Simulation summary

Pt2Pd8Sn (0 0 1) surface (C2/m), 17.8-Å-thick slab; r2SCAN+rVV10; WF 4.97 eV
TiMn2Sb (Fm-3m), (110) surface, 4.2 Å film; PBEsol+SOC (remark: doubtful); WF 4.05 eV
W2IrRh (1 0 0) surface (I4/mmm), 9.7-Å-thick slab; HSEsol; WF 4.72 eV
Ir2PdGa3 (P4/mmm), (101) surface, 5.6 Å film; PBEsol; WF 4.43 eV
Sn2S3Te, P-for-S substitution (P_S) (site 2 of 3) in a sheet, sublattice concentration 1/18; r2SCAN (remark: doubtful); WF 5.35 eV
LaYAu4 (1 0 1) surface (P4/mmm), 10.4-Å-thick slab; mTASK; WF 3.64 eV
Zr2Al3 (1 1 0) surface (P4/m), 9.4-Å-thick slab; HSE12s; WF 3.61 eV
MgCoGa2, (010) slab, thickness ≈ 7 Å, indices referred to the ordered cell, In substituted for the outermost Ga; HSE12s (remark: doubtful: this k-mesh is coarse for a metal); WF 4.25 eV
Ta2W3S10 (Cm), ultrathin sheet, 2-layer slab; rVV10; WF 5.90 eV
ScPd, (110) slab, ≈9 Å thick, Sc → Zr substitution at the outermost Sc sites; mBEEF; WF 2.90 eV
CaZrIr2 (1 1 0) surface (P4/mmm), 4.5-Å-thick slab; PBEsol; WF 3.53 eV
Mg2Ag2In, (100) slab, roughly 8 angstroms thick, using the ordered phase's crystallographic axes; SCAN+rVV10; WF 3.97 eV
orthorhombic chromium monoboride (1 0 0) surface, 4.3-Å-thick slab; HISS; WF 3.97 eV; vs experiment: CrB (Cmcm): work function = 3.03 eV (298 K)
PtAuAg2 (1 1 0) surface (Pmm2), 4.6-Å-thick slab; PBEsol; WF 5.27 eV
Au2Cu3, (001) film, about 15 Å thick, with Li for the outermost Au; LDA; WF 2.61 eV
CaY2Ru (1 1 0) surface (P4/mmm), 7.2-Å-thick slab; r2SCAN+rVV10; WF 3.25 eV
LaCu2P2 (11-20) surface (P-3m1), 7.9-Å-thick slab; PBEsol; WF 3.96 eV
CaZn2AlSi (I-4m2), (100) surface, 10.0 Å film; PBEsol; WF 3.84 eV
SrMg2PtGa (I4mm), (100) surface, 6.6 Å film; r2SCAN; WF 3.35 eV
Mo3Ru2Ni (11-20) surface (P-6m2), 8.2-Å-thick slab; HSE06; WF 4.10 eV
Hf5In (1 1 0) surface (P4/mmm), 8.8-Å-thick slab; HSE06; WF 3.88 eV
CoNiInSb (1 0 0) surface (P21), 14.6-Å-thick slab; PBEsol; WF 4.42 eV
PdAu2Al6 (1 0 0) surface (Immm), 6.3-Å-thick slab; HSE06; WF 4.60 eV
Ti2NiZn5 (1 0 0) surface (I4/mmm), 9.6-Å-thick slab; PBEsol; WF 4.16 eV